Calculated properties

At the RPBE ΔSCF on r2SCAN+rVV10 geometries level, an F atom (bonded to C, and to Ru of the surface) of intact adsorbed CH3F on O(2×2)/Ru(0001) surface with hcp-site O at 1/4 ML coverage (coverage 0.99 × 10¹⁴ cm⁻²) (remark: its lab check passed, but had no case like this) shows a core-level F 1s binding energy (from the Fermi level, calibrated to one measured line) of 686.43 eV.